[DFT-r2SCAN] Mg2Y6N (space group Fm-3m): mean atomic volume = 26.9 A^3/atom
[LAK] chalcopyrite CdGeAs2 (space group I-42d), at 1 GPa: mean atomic volume = 26.4 A^3/atom
[MACE-MPA-0 (machine-learned potential)] MgWCo4Ga2 (space group P4/mmm): elastic stiffness c44 = 103.0 GPa, polycrystalline Poisson's ratio ν (Hill average) = 0.338, longitudinal sound speed in the polycrystalline material = 5.083 km s⁻¹, polycrystalline transverse sound velocity = 2.515 km s⁻¹, elastic Debye temperature θD = 360.3 K
[DFT-PBEsol] Al8N3As4Sb (space group P3m1): mean atomic volume = 18.3 A^3/atom
[DFT-HSE06] Ga6P3AsSb2 (space group P3m1): ΔEf = -0.35 eV atom⁻¹
[DFT-PBEsol] Co2Ni3Pd3 (space group P2/m), +1% [010] uniaxial strain: magnetic moment per atom = 0.82 μ_B/atom
[DFT-PBEsol] Al2TaNbO8 (space group Cm), -1% (100) biaxial strain (remark: doubtful): electron band mass = 1.49 m_0
[LDA (VWN)] PdAu6Sn (space group I4/mmm), on the lattice of PdAu6Ga: calculated energy band gap = 0.00 eV
[rVV10] P4S9 (space group P21/c), +2% uniaxial strain along [100]: energy relative to the unstrained structure = 0.319 meV per atom, uniaxial stress σ (positive in tension) = 0.203 GPa
[DFT-r2SCAN] SrPdAl (space group P-62m): elastic stiffness c33 = 115.0 GPa, elastic stiffness c44 = 36.19 GPa, polycrystalline Poisson's ratio ν (Hill average) = 0.361, longitudinal sound speed in the polycrystalline material = 3.999 km s⁻¹, polycrystalline transverse sound velocity = 1.866 km s⁻¹, elastic Debye temperature θD = 221.8 K
[DFT-r2SCAN] In5GaP5As (space group Pmm2): ΔEf = -0.38 eV atom⁻¹
[DFT-PBEsol] Rh3Mg2In (space group P4/mmm): compression modulus = 141 GPa
[PET-OMat-S (machine-learned potential)] SmAlH6 (space group R-3m): elastic stiffness c44 = 31.90 GPa, polycrystalline Poisson's ratio ν (Hill average) = 0.223, longitudinal sound speed in the polycrystalline material = 5.693 km s⁻¹, polycrystalline transverse sound velocity = 3.400 km s⁻¹, elastic Debye temperature θD = 539.4 K
[DFT-r2SCAN] Sb3Se3O (space group P63/m): mean atomic volume = 26.6 A^3/atom
[DFT-r2SCAN] Co6Al5Ga3 (space group Pm), Pm order with 42% unlike pairs: ΔEf = -0.33 eV atom⁻¹
[r²SCAN+SOC] LaCmBr3Cl3 (space group P-6), +1.5% uniaxial strain along [11-20]: largest on-site spin moment = 6.561 μ_B, max. abs. orbital moment on a single atom = 0.188 μ_B
[DFT-PBEsol] Zr3Fe8Zn (space group R3m), spin-paired calculation: DOS near EF (about ±0.4 eV) = 1.667 states/eV per atom, energy difference E − E(FM start) = 144.7 meV per Fe atom
[DFT-r2SCAN] FePtCuNi2 (space group Cm), ordered, space group R3m, 20% unlike pairs: DOS near EF (about ±0.4 eV) = 0.829 states/eV per atom, spin polarization P close to the Fermi level = -63.42 %, largest on-site spin moment = 2.969 μ_B
[vdW-DF] ordered NbW0.2Mo0.8 (space group P4/mmm): DOS near EF (about ±0.2 eV) = 0.690 states/eV per atom
[DFT-r2SCAN] Rb2K2MgP2 (space group R-3m): elastic Debye temperature θD = 183.3 K
[DFT-PBEsol] Sc2Co3Si (space group P63/mmc): compression modulus = 171 GPa
[MS2] Ti3Se5 (space group C2/c) (remark: doubtful: it includes the strain energy of another functional's geometry): ΔEf = -1.15 eV atom⁻¹
[BEEF-vdW] CdZrN2 (space group I41/amd): elastic Debye temperature θD = 459.4 K
[rVV10] C2H8IN (space group C2/m): electron band mass = 0.80 m_0
[DFT-r2SCAN] CdHg3MgTe5 (space group R3m), at 3 GPa: mean atomic volume = 32.9 A^3/atom
[r²SCAN+rVV10] cubic perovskite SrTaO3: mean atomic volume = 13.0 A^3/atom
[rVV10] SbAlPAs (space group Pmm2): DOS near EF (about ±0.2 eV) = 0.248 states/eV per atom
[rev-vdW-DF2] Ge3Si3C4 (space group R3m): mean atomic volume = 13.3 A^3/atom
[DFT-r2SCAN] In2Te (space group Cmcm), pressure: 2 GPa: mean atomic volume = 29.0 A^3/atom
[DFT-PBEsol] MnPdN2 (space group I-42d), in the MnNiN2 lattice: DOS near EF (about ±0.2 eV) = 0.558 states/eV per atom
[DFT-PBEsol] ordered In0.4Ga0.6P (space group Imm2), +0.8% (100) biaxial strain: hole effective mass mh* harmonically averaged over directions = 0.189 m_0, energy relative to the unstrained structure = 1.416 meV per atom, ⟨σ∥⟩ (tension positive) = 1.274 GPa
[DFT-r2SCAN] In4Al3P4Sb3 (space group R3m): ΔEf = -0.33 eV atom⁻¹